formula  case  theory  remark  stable charge with the Fermi level at the VBM of amorphous La2O3 [e]  stable charge with the Fermi level at the CBM of amorphous La2O3 [e]
missing O atom near the interface of amorphous La2O3 with amorphous HfO2  0.5 Å into the amorphous HfO2 from interface 1, at a site bonded to 2 Hf + 2 La  TASK  one site in one model; shallow levels aren't counted; a lower structure may be missing  2  -2